Computed values

Task: estimate the r²SCAN+rVV10 result for the etch step (*O)2Si(OH)2 + HF(g) → (*O)SiF(OH)2 + *OH (HF breaking the Si-O back bond, with a neighbouring group of the surface as the proton's relay) on amorphous SiO2 with 4.1 OH per nm² (at a site where one Si atom starts bonded to O at 1.60, O at 1.63, O at 1.64, O at 1.64 Å, 1.45 nm² cell) (remark: not checked against measurements; one patch of a glass that a learned potential made; one site of one small amorphous model; the surface is metastable, as it has a lower form).
Answer: energy of adsorption before the reaction step (negative if bound) -0.69 eV, E(product) − E(separated reactants) -0.61 eV and ΔE (separated reactants → product, best site) -0.82 eV

Q: What does r²SCAN+rVV10 give for the reaction Si2H6(g) → Si2H5* + H* (dissociative adsorption) at the two atoms of one dimer (bare Ge and bare Ge) on clean Si(001)-2×1, with its top layer of Ge (2.36 nm² cell) (remark: not checked against measurements)?
A: The energy of adsorption before reaction, with negative values for bound states is -0.57 eV and the energy of the product relative to the separated reactants is -1.84 eV.

Task: estimate the RPBE//r²SCAN+rVV10 result for the etch step (*Ge)3GeH + HCl(g) → (*Ge)2GeHCl + *GeH (HCl breaking the Ge-Ge back bond) on Ge(111) surface with each topmost Ge atom bonded to one H atom (1.25 nm² supercell) (remark: not checked against measurements).
Answer: energy change on adsorption of the intact reactant (negative if bound) 0.03 eV and E(product) − E(separated reactants) 0.85 eV

Task: estimate the r²SCAN+rVV10 result for the reaction Mg(C5H5)2(g) → MgC5H5* + C5H5* (dissociative adsorption; MgC5H5 goes to the Ga atom and C5H5 to the N atom) at two top atoms that surface each other across a trough (bare Ga and bare N) on GaN(11-20) surface without adsorbates (surface cell area 1.14 nm²) (remark: not checked against measurements).
Answer: energy of adsorption before reaction, with negative values for bound states -1.88 eV

Q: What does ωB97M-V//r²SCAN+rVV10 give for the reaction Zn(CH3)2(g) → ZnCH3* + CH3* (dissociative adsorption; ZnCH3 goes to the As atom and CH3 to the Ga atom) at two top atoms that surface each other across a trough (bare Ga and bare As) on clean GaAs(110) (1.35 nm² cell) (remark: not checked against measurements)?
A: The energy of adsorption before reaction, with negative values for bound states is -0.68 eV and the energy of the product relative to the separated reactants is -0.88 eV.

Task: estimate the r²SCAN+rVV10 result for the ligand transfer F* + SnCl4 → Cl* + SnFCl3, which hands Cl to a top Al atom (originally bonded to 5 F) on five-coordinate site of α-AlF₃(01-12) (surface unit cell of 1.92 nm²) (remark: not checked against measurements).
Answer: energy of adsorption before the reaction step (negative if bound) -1.50 eV

Q: What does RPBE//r²SCAN+rVV10 give for the etch step *AlF2 + HCl(g) → *AlF2-Cl + H (on 1 O) (HCl splitting its H-Cl bond) on amorphous Al₂O₃ surface with 7.2 fluorine atoms per square nanometer (one Al at the site, starting with bonds of 1.65 and 1.72 Å to F and of 1.79 and 1.82 Å to O, simulation cell of 1.11 nm²) (remark: not checked against measurements; one patch of a glass that a learned potential made; one site of one small amorphous model; the surface is metastable, as it has a lower form)?
A: The energy change on adsorption of the intact reactant (negative if bound) is -0.28 eV and the E(product) − E(separated reactants) is 0.55 eV.

Task: estimate the rev-vdW-DF2//r²SCAN+rVV10 result for the reaction SiH3CH3(g) → SiH2CH3* + H* (dissociative adsorption; SiH2CH3 goes to the Ge atom and H to the Si atom) at the two atoms of one dimer (bare Si and bare Ge) on clean Si₀.₇₅Ge₀.₂₅(001)-(2×1), coherently strained to the Si lattice constant (−1.0%) (surface cell area 2.36 nm²) (remark: not checked against measurements; one random arrangement of the alloy).
Answer: energy of adsorption before reaction, with negative values for bound states -0.57 eV and energy of the product relative to the separated reactants -1.70 eV

Task: estimate the HSE06-D3(BJ)//r²SCAN+rVV10 result for the etch step CH3F(g) → CH3 (on 1 O) + F (on 1 Ti) (CH3F breaking its C-F bond) on clean rutile TiO₂(110) surface (surface unit cell of 1.15 nm²) (remark: not checked against measurements; sensitive to the slab's thickness).
Answer: energy of adsorption before the reaction step (negative if bound) -0.67 eV and E(product) − E(separated reactants) -1.80 eV

Task: estimate the HSE06-D3(BJ)//r²SCAN+rVV10 with a CCSD(T) cluster correction result for the reaction Si2H6(g) → Si2H5* + H* (dissociative adsorption) at the two atoms of one dimer (bare Si and bare Si) on otherwise Br-covered Si(001) with a (2×1) reconstruction (surface cell area 2.36 nm²) (remark: not checked against measurements).
Answer: energy of adsorption before reaction, with negative values for bound states -0.64 eV and energy of the product relative to the separated reactants -2.48 eV

Q: What does rev-vdW-DF2//r²SCAN+rVV10 give for the reaction H2S(g) → SH* + H* (dissociative adsorption) at two atoms of one trimer (bare As and bare As) on clean InAs(111)B-(2×2) surface (surface cell area 1.92 nm²) (remark: not checked against measurements)?
A: The energy of adsorption before reaction, with negative values for bound states is -0.21 eV.

Q: What does rev-vdW-DF2//r²SCAN+rVV10 give for the reaction SiH4(g) → SiH3* + H* (dissociative adsorption; SiH3 goes to the C atom and H to the Si atom) at the two atoms of one dimer (bare Si and bare C) on clean Si(001)-(2×1) surface (surface cell area 2.36 nm²) (remark: not checked against measurements)?
A: The energy of adsorption before reaction, with negative values for bound states is -0.25 eV and the energy of the product relative to the separated reactants is -2.04 eV.

Task: estimate the rev-vdW-DF2//r²SCAN+rVV10 result for the ligand transfer O* + Htfac → O-H* + tfac* (tfac = trifluoroacetylacetonate), which hands tfac to a top Mo atom (originally bonded to 6 O) on clean α-MoO₃(010) surface (surface unit cell of 1.29 nm²) (remark: not checked against measurements; the slab may be too thin).
Answer: energy of adsorption before the reaction step (negative if bound) -0.31 eV and E(product) − E(separated reactants) 0.37 eV

Q: What does RPBE//r²SCAN+rVV10 give for the etch step CCl4(g) → CCl (on 3 Ru) + 3 Cl (each on 2 Ru) (CCl4 breaking its C-Cl bond) on clean (10-10) surface of ruthenium (surface unit cell of 0.92 nm²) (remark: not checked against measurements; its electronic state is in doubt; r2SCAN+rVV10's magnetism here may be an artefact)?
A: The energy of adsorption before the reaction step (negative if bound) is -0.25 eV and the E(product) − E(separated reactants) is -6.42 eV.

Q: What does HSE06-D3(BJ)//r²SCAN+rVV10 give for the reaction MoO2Cl2 → MoO2Cl* + Cl* (dissociative adsorption) on bare bixbyite In2O3(111) (surface cell area 1.78 nm²) (remark: not checked against measurements)?
A: The energy of adsorption before reaction, with negative values for bound states is -2.06 eV, the energy of the product relative to the separated reactants is -2.92 eV and the ΔE_rxn from the separated reactants to the product, at the most favourable site found is -3.37 eV.

Task: estimate the HSE06-D3(BJ)//r²SCAN+rVV10 result for the ligand transfer Cl* + Hhfac → hfac* + HCl, which hands hfac to a top Mg atom (originally bonded to 5 Cl) on MgCl₂(10-14) surface (surface unit cell of 1.56 nm²) (remark: not checked against measurements).
Answer: energy of adsorption before the reaction step (negative if bound) -0.73 eV, E_rxn, isolated reactants to isolated products 0.16 eV, reaction energy before product desorption, relative to the separated reactants -0.02 eV and desorption energy of the gaseous reaction product 0.18 eV